Ti2MoNbRu4 (Pmmm), -2.4% biaxial strain in the (100) plane | PBE | longest Nb–X distance (X = first-shell neighbor) 3.174 Å | perpendicular strain ε_⊥ along the (100) normal 2.451 %